Task: estimate the ωB97M-V/C-PCM//B3LYP-D4 result for the aqueous cleavage of the Si-N bond of SiF3-NHSi(CH3)3 (a cluster model of SiCN) by water (3 further explicit waters, in pure water, associative path) (remark: this method missed its lab check).
Answer: Gibbs free energy of the reactant complex relative to the separated reactants at 25 °C 28.8 kJ mol⁻¹, ΔG of TS1 for Si-O bond formation at 25 °C with respect to the separate reactants 35.1 kJ mol⁻¹, free energy of intermediate 1 (adduct) at 25 °C with respect to the separated reactants 21.1 kJ mol⁻¹, Gibbs free energy change from the separated reactants to the second intermediate, an adduct, at 25 °C 37.2 kJ mol⁻¹, G_rel of the 3rd intermediate (adduct, T = 25 °C, zero at isolated reactants) -15.4 kJ mol⁻¹ and Gibbs free energy change from the separated reactants to the product complex at 25 °C -56.5 kJ mol⁻¹

Q: What does r2SCAN+rVV10 give for a dangling bond on an In atom bonded to two P and one O, close to the interface of In-terminated InP(001) with Al2O3 (0.4 Å into the InP from interface 2, the lower cation-terminated (001) face of InP against Al2O3, total charge 0, reaction: In-H + H′2 → In-H′ + HH′) (remark: one path at one site in one model; the products have a lower arrangement; not checked against measurements)?
A: The E_TS − E_FS is 0.41 eV and the reaction energy, ΔE is 0.23 eV.

Q: What does HSE06 on r2SCAN geometries give for the In vacancy at the In core of the perfect 60° dislocation in InP (space group F-43m) (Burgers vector 1/2⟨110⟩, line along ⟨110⟩, glide plane (111), core structure: glide set, with a 5/7 ring and a single period, one defect per 16.7 Å of line) (remark: the same calculation in r2SCAN missed its lab check in Si; includes the potential of a charged line, which depends on the cell; a neighbour fills the vacancy at the core or in the bulk)?
A: The defect–dislocation interaction energy, attraction counted as positive, Fermi energy 0.24 eV above the valence band edge is 1.58 eV and the defect–dislocation interaction energy, attraction counted as positive, Fermi energy 1.2 eV above the valence band edge is 2.54 eV.

Task: estimate the PBE0-D3(BJ) on r2SCAN+rVV10 geometries result for the reaction W-O + HBr → W-Br + H-O of one molecule with one W-O bond in WO3 in the amorphous state (at one 1.7 Å bond picked for a low transition state, with the attacked W bonded to 4 O, and the leaving O to 1 W) (remark: the same calculation in r2SCAN+rVV10 missed its lab check on reaction energies; a learned potential made the glass; other bonds change too; its cells are open ones, with large voids; the search is unsure in glasses with a metal; the molecule splits at another bond first; the attacked bond doesn't fully break).
Answer: ΔE_rxn (vs. free molecule + empty glass, negative = favourable) -1.21 eV

Q: What does rev-vdW-DF2 give for MoOCl4* on B-precovered Mo(321), 16.2 B nm⁻² (1.11 nm² cell) (remark: it may split as it lands; the search may have missed a lower arrangement of the layer)?
A: The shortest Mo–B bond length between adsorbate and surface is 2.17 Å, the shortest molybdenum-molybdenum bond from adsorbate to surface is 2.85 Å, the shortest Cl–B bond length between adsorbate and surface is 1.89 Å, the shortest Cl–Mo bond length between adsorbate and surface is 2.39 Å, the shortest O–B bond length between adsorbate and surface is 1.40 Å and the longest Mo-Cl bond length in the adsorbate is 2.81 Å.

Task: estimate the PBEsol on HSE06 geometries result for Rh incorporated on the In sublattice (Rh_{In}) in bixbyite indium oxide (charge +2, spin 1, on the In site with 6 O at a mean 2.18 Å, about Ci symmetry).
Answer: net unpaired spin on all indium atoms combined 0.04 electrons, net unpaired spin on all oxygen atoms combined 0.99 electrons and net unpaired spin on all rhodium atoms combined 0.97 electrons

Task: estimate the HSE06 on r2SCAN geometries result for an In atom (bonded to 6 O; to 5 O without the defect; 2.98 Å from the defect) at interstitial H (charge -1; as a hydroxyl; nearest metals In at 2.5 Å, Ga at 2.6 Å, Ga at 2.6 Å, In at 3.0 Å and Ga at 3.2 Å) in amorphous In-Ga oxide (In:Ga = 1:5) (remark: such values missed their lab check, which had only other elements; a learned potential made the glass; metals trap two of the electrons, and in HSE06 such forms are almost never as stable as charge +1).
Answer: ¹¹⁵In C_Q 142 MHz

Q: What does HSE06 on r2SCAN geometries give for a Ga atom (bonded to 4 O at 1.83 to 1.93 Å) (the higher in coupling of 2 such) in amorphous oxide with a metal composition of In:Ga:Zn = 2:3:1 (defect-free, quenched sample 4) (remark: such values missed their lab check; a learned potential made the glass)?
A: The NQCC C_Q for Ga-71 is 17.9 MHz.

Q: What does r²SCAN give for zirconia (space group Pca2_1, orthorhombic) (polar orthorhombic structure, axes b < c < a, in shear on (110) along [001], other stresses relaxed) (remark: past the peak, where the crystal may have given way)?
A: The strain energy at 8.3% shear strain is 19.3 meV atom⁻¹.

Task: estimate the PBEsol ΔSCF on r2SCAN+rVV10 geometries result for a surface Ge atom (bonded to O and 2 Ge, and to F of the adsorbate; 1.7 Å below the adsorbate-free surface's top heavy atom) beside reacted XeF2 (split into Xe (with no bond to the surface) and 2 × F (on Ge)) on Ge(100)-(2×1) with every dimer capped by one OH and one H, the OH groups aligned on one side of the row (coverage 0.78 per nm²) (remark: its lab check passed, but had no case like this; a 3p hole stands in for the 3d one; other products may be lower).
Answer: BE(Ge 3d5/2) relative to E_vac of the surface prior to adsorption (single-line experimental calibration) 35.07 eV and Ge 3d5/2 CLS relative to the substrate component 1.20 eV

Q: What does BEEF-vdW on rescaled rev-vdW-DF2 geometries give for an interstitial O atom beneath the Ru(10-11) surface (the most weakly bound atom of an adsorbed layer of 15.1 O atoms/nm² (10 per cell), with the others left on the surface, most stable site up to 2.15 Å deep) (remark: the same calculation in rev-vdW-DF2 missed its lab check on pure metals)?
A: The relative energy (on-surface oxygen taken as zero) is 1.00 eV.

Q: What does GGA-PBEsol give for NbAl3 (space group I4/mmm) (D022 structure, in compression along [001], other stresses relaxed)?
A: The compressive true stress σ_true at 12% compressive strain is 33.1 GPa, the compressive true stress σ_true at 14% compressive strain is 34.1 GPa, the compressive true stress σ_true at 15% compressive strain is 33.7 GPa and the compressive true stress σ_true at 16% compressive strain is 32.8 GPa.

Q: What does RPBE give for magnesium fluoride (space group P4_2/mnm, tetragonal) (rutile-type structure, in shear on (010) along [001], other stresses relaxed) (remark: the same calculation in r2SCAN missed its lab check)?
A: The ideal shear strength (first maximum of the true stress) is 11.2 GPa.

Q: What does DD-PBE0 on HSE06 geometries give for Ni incorporated on the La sublattice (Ni_{La}) in hexagonal lanthanum oxide (charge -2, spin 1/2, about C1 symmetry, nucleus: La with 7 O at 2.37 to 2.72 Å and 1 Ni at 3.02 Å, 3.02 Å from the atom with the most spin)?
A: The spin density integrated over the atom's Voronoi cell is -0.007 electrons.

Q: What does RPBE-D3(0) on r2SCAN+rVV10 geometries give for one Cl atom on suspended single-layer hexagonal BN containing a one-ring (six-atom) vacancy with 6 edge atoms each passivated by a single H (remark: barely checked against measurements)?
A: The binding energy at the most stable site (relative to the free atom, positive if bound) is 0.83 eV, the formation energy at the deepest site with ½ Cl2 as reference is 0.47 eV and the relative stability vs an adatom on the pristine sheet at the deepest site (negative = more stable) is -0.21 eV.

Task: estimate the harmonic transition-state theory on rev-vdW-DF2 result for the reaction MoCl4* + SiCl3* → MoCl3* + SiCl4* on the Si-terminated Mo5Si3(110) surface (remark: this method missed its lab check on barriers; a bond is so stretched that an adsorbate may be little more than its pieces; close to its periodic image, so may depend on the cell's size; the barrier may be far too high, as the path may not begin at the reactant's lowest pose; the path's real top is probably higher; only an estimate, as no saddle converged).
Answer: log10 k_fwd (s⁻¹ per site, unit coverages) at 200 °C -7.2, log10 k_fwd (s⁻¹ per site, unit coverages) at 300 °C -3.7 and log10 k_fwd (s⁻¹ per site, unit coverages) at 400 °C -1.2